DFT results

calcium-doped tetragonal HfO<sub>2</sub> (space group P42/nmc) with Ca on 6.25% of its cation sites and compensating vacancies on 3.12% of its O sites, Hf<sub>30</sub>Ca<sub>2</sub>O<sub>62</sub> SQS supercell, one configuration, matched to the polar phase's (001) plane at -2% biaxial strain, own lowest-energy orientation | r2SCAN+rVV10 (remark: not checked against measurements; the tetragonal cell is distorted, and is tetragonal only on average) | longest pseudocubic lattice parameter 5.143 angstrom